When Al–acac bond breaking (Al(acac)I* → AlI* + acac*) on the Al/Ir-terminated IrAl(110) slab (acac: acetylacetonate) is calculated with harmonic transition-state theory on optB88-vdW//rev-vdW-DF2 (remark: the same calculation in rev-vdW-DF2 missed its lab check on barriers; DFT didn't follow the whole path), the log₁₀ of the forward rate constant k<sub>f</sub> (s⁻¹) at 200 °C is -1.9, the log₁₀ of the forward rate constant k<sub>f</sub> (s⁻¹) at 300 °C is 0.7, the log₁₀ of the forward rate constant k<sub>f</sub> (s⁻¹) at 400 °C is 2.6 and the log10(k<sub>rev</sub>/s⁻¹) at 300 °C, per site at unit coverages is 9.0.